Calculated properties

At the DFT-LDA level, neutral antisite Sb on the Ga sublattice in Pb<sub>3</sub>Ga<sub>3</sub>Ge<sub>2</sub>SbO<sub>14</sub> (P321, trigonal) (46-atom cell, chemical potentials of the pure elements) (remark: doubtful: it includes the strain energy of another functional's geometry) shows a defect formation energy of 2.43 eV.
According to MACE-MPA-0 (machine-learned potential), neutral antisite Sn on the Ga sublattice in zirconium gallium tin carbide (Zr<sub>4</sub>GaSnC<sub>2</sub>) (P-6m2, hexagonal) (32-atom cell, chemical potentials of the pure elements) has a defect formation energy of -0.20 eV.
According to r2SCAN+SOC, a neutral interstitial B atom in Ba<sub>3</sub>Mg<sub>4</sub>Au<sub>4</sub> intermetallic (Immm, orthorhombic) (33-atom cell, chemical potentials of the pure elements) (remark: doubtful: it includes the strain energy of another functional's geometry) has a defect formation energy of 1.73 eV.
At the SCAN+rVV10 level, a neutral interstitial N atom in yttrium scandium hafnium phosphide (YScHf<sub>2</sub>P<sub>4</sub>) (P2/m, monoclinic) (32-atom cell, chemical potentials of the pure elements) (remark: doubtful: it includes the strain energy of another functional's geometry) shows a defect formation energy of 0.42 eV.
At the MACE-MPA-0 (machine-learned potential) level, a neutral Ni vacancy in titanium cobalt nickel silicide (TiCo<sub>2</sub>NiSi<sub>5</sub>) (P3m1, trigonal) (36-atom cell, chemical potentials of the pure elements) shows a defect formation energy of 2.89 eV.
According to PET-OMat-S (machine-learned potential), a neutral Nb vacancy in Ti<sub>4</sub>NbC<sub>3</sub>N<sub>2</sub> (R-3m, rhombohedral) (40-atom cell, chemical potentials of the pure elements) has a defect formation energy of 5.24 eV.
According to PET-OMat-S (machine-learned potential), a neutral interstitial Cu atom in In<sub>5</sub>N<sub>2</sub>PAs<sub>2</sub> (Cm, monoclinic) (30-atom cell, chemical potentials of the pure elements) has a defect formation energy of 0.38 eV.
At the PET-OMat-S (machine-learned potential) level, a neutral Ta vacancy (8-fold site) in Ta2Ru3IrAl2 (P4mm) (32-atom cell, from the pure elements) shows a defect formation energy of 2.84 eV.
At the DFT-LDA level, a neutral Ga vacancy (site 3 of 5) in Ga<sub>5</sub>Al<sub>3</sub>P<sub>5</sub>As<sub>3</sub> (P1, triclinic) (32-atom cell, chemical potentials of the pure elements) (remark: doubtful: it includes the strain energy of another functional's geometry) shows a defect formation energy of 2.68 eV.
According to r2SCAN+D3(BJ), a neutral S vacancy (site 2 of 2) in In<sub>5</sub>GaSe<sub>4</sub>S<sub>2</sub> (P3m1, trigonal) (36-atom cell, chemical potentials of the pure elements) has a defect formation energy of 2.91 eV.
According to r2SCAN+D3(BJ)-ATM, a neutral Sc interstitial in Y3Sc3In2N8 (Pm) (32-atom cell, from the pure elements) has a defect formation energy of 5.10 eV.
At the r2SCAN+rVV10 level, a neutral Ta vacancy (next to 12 Co, 2 Nb and 2 Ta) in TiTa<sub>2</sub>NbCo<sub>8</sub> intermetallic (Pmm2, orthorhombic) (24-atom cell, chemical potentials of the pure elements) (remark: doubtful: it includes the strain energy of another functional's geometry) shows a defect formation energy of 2.70 eV.
At the BEEF-vdW level, a neutral Ag vacancy (site 4 of 5) in Ag<sub>5</sub>Cu<sub>4</sub> intermetallic (I4mm, tetragonal) (36-atom supercell, Ag-rich conditions) (remark: doubtful: it includes the strain energy of another functional's geometry) shows a defect formation energy of 0.44 eV.
According to HSE06 hybrid DFT, a neutral Pt vacancy in Pt<sub>4</sub>Ag<sub>5</sub> intermetallic (I4/mmm, tetragonal) (27-atom supercell, Ag-rich conditions) (remark: doubtful: it includes the strain energy of another functional's geometry) has a defect formation energy of 0.92 eV.
At the HSE06 hybrid DFT level, a neutral F vacancy in strontium yttrium fluoride (SrY<sub>2</sub>F<sub>8</sub>) (P4/mmm, tetragonal) (33-atom cell, chemical potentials of the pure elements) (remark: doubtful: it includes the strain energy of another functional's geometry) shows a defect formation energy of 6.74 eV.
At the DFT (PBEsol) level, neutral antisite Zn on the Sn sublattice in RuZnSn<sub>4</sub> intermetallic (I4/mcm, tetragonal) (24-atom cell, chemical potentials of the pure elements) (remark: doubtful) shows a defect formation energy of 0.12 eV.
At the HSE06 hybrid DFT level, a neutral B vacancy (9-fold site) in molybdenum manganese boride (MoMn<sub>2</sub>B<sub>4</sub>) (Immm, orthorhombic) (35-atom cell, chemical potentials of the pure elements) (remark: doubtful: it includes the strain energy of another functional's geometry) shows a defect formation energy of 1.00 eV.
According to r2SCAN meta-GGA, a neutral Ga-on-Cr antisite in Ti2Cr2GaS8 (Imm2) (26-atom cell, from the pure elements) has a defect formation energy of 1.20 eV.
At the DFT (PBEsol) level, a neutral Ti vacancy (next to 6 N) in TiMoCN (P-3m1) (32-atom cell, from the pure elements) shows a defect formation energy of 3.01 eV.
According to BLYP, the neutral Co self-interstitial in Cs<sub>2</sub>CoS<sub>2</sub>F (P-3m1, trigonal) (24-atom cell, chemical potentials of the pure elements) (remark: doubtful: it includes the strain energy of another functional's geometry) has a defect formation energy of 2.05 eV.
According to HSE06 hybrid DFT, neutral antisite Sc on the Ga sublattice (4-fold site) in Sr<sub>2</sub>ScAu<sub>4</sub>Ga<sub>3</sub> intermetallic (P-4m2, tetragonal) (30-atom cell, chemical potentials of the pure elements) (remark: doubtful: it includes the strain energy of another functional's geometry) has a defect formation energy of 0.56 eV.
According to DFT (PBEsol), a neutral N interstitial in LaNi6Ge4 (P-6m2) (33-atom cell, from the pure elements) has a defect formation energy of 1.33 eV.
At the mBEEF level, the neutral Se self-interstitial in alpha-BiSeO<sub>3</sub>Cl (24-atom cell, chemical potentials of the pure elements) (remark: doubtful: it includes the strain energy of another functional's geometry) shows a defect formation energy of 1.81 eV.
At the DFT (PBEsol) level, a neutral Sc vacancy (next to 1 Bi, 2 Ge and 3 Te) in Sc<sub>8</sub>Ge<sub>3</sub>BiTe<sub>4</sub> (R-3m, rhombohedral) (32-atom cell, chemical potentials of the pure elements) shows a defect formation energy of 3.10 eV.